When LiSiP$_{3}$ (#113) is calculated with HSE06, the calculated VBM–CBM gap is 1.50 eV.
When Al4SbAs3 (Pmn21) is calculated with an optimally tuned hybrid with spin-orbit coupling, the calculated VBM–CBM gap is 2.10 eV.
When L21 Ru$_{2}$VGa is calculated with r²SCAN, the calculated VBM–CBM gap is 0.00 eV.
When BaSnO$_{2}$S (#123) is calculated with r²SCAN+rVV10, the calculated VBM–CBM gap is 0.00 eV.
We ran GGA-PBEsol on W$_{2}$MoTc (#225) and found that its calculated VBM–CBM gap is 0.00 eV.
We ran HSE06 on PbB$_{2}$O$_{3}$F$_{2}$ (#157) and found that its calculated VBM–CBM gap is 6.73 eV.
We ran HSE06 on Fe$_{2}$Se$_{3}$S (#31) and found that its calculated VBM–CBM gap is 1.67 eV.
We ran DD-RSH-CAM with spin-orbit coupling on CuAu-ordered GaAlAs$_{2}$ (#115) and found that its calculated VBM–CBM gap is 1.93 eV.